{"formula": "CaMgPtGa", "sg": "Cmc2_1", "xc": "r²SCAN", "G [GPa]": 26.6, "Young's modulus E [GPa]": 69.6, "transverse contraction ratio": 0.31, "crystal density [g/cc]": 6.63, "bulk modulus [GPa]": 58.7, "A^U": 1.7}
{"formula": "Mg3Zr2Pt2", "sg": "R-3m", "xc": "r²SCAN", "G [GPa]": 36.6, "Young's modulus E [GPa]": 97.9, "transverse contraction ratio": 0.34, "crystal density [g/cc]": 7.75, "bulk modulus [GPa]": 99.3, "A^U": 0.54}
{"formula": "C14H8N2O6U", "sg": "P-1", "xc": "r2SCAN+rVV10", "G [GPa]": 12.8, "Young's modulus E [GPa]": 33.1, "transverse contraction ratio": 0.29, "crystal density [g/cc]": 2.68, "bulk modulus [GPa]": 13.6, "A^U": 23}
{"formula": "ordered Fe3Ge0.5Si0.5", "sg": "P4/mmm", "xc": "r²SCAN", "G [GPa]": 76.6, "Young's modulus E [GPa]": 200, "transverse contraction ratio": 0.30, "crystal density [g/cc]": 7.55, "bulk modulus [GPa]": 170, "A^U": 1.6}
{"formula": "Hf4GeSi", "sg": "P4/mcc", "xc": "r²SCAN", "G [GPa]": 104, "Young's modulus E [GPa]": 252, "transverse contraction ratio": 0.21, "crystal density [g/cc]": 12, "bulk modulus [GPa]": 144, "A^U": 0.10}
{"formula": "Ti2TaPd", "sg": "P4/mmm", "xc": "r²SCAN", "G [GPa]": 39.7, "Young's modulus E [GPa]": 110, "transverse contraction ratio": 0.39, "crystal density [g/cc]": 9.70, "bulk modulus [GPa]": 162, "A^U": 6.8}
{"formula": "Sr3Ca3Ga4", "sg": "Amm2", "xc": "r²SCAN", "G [GPa]": 10.2, "Young's modulus E [GPa]": 27.5, "transverse contraction ratio": 0.35, "crystal density [g/cc]": 3.47, "bulk modulus [GPa]": 30.0, "A^U": 7.6}
{"formula": "YCoSi", "sg": "P4/nmm", "xc": "r²SCAN", "G [GPa]": 61.3, "Young's modulus E [GPa]": 152, "transverse contraction ratio": 0.24, "crystal density [g/cc]": 5.55, "bulk modulus [GPa]": 95.8, "A^U": 0.82}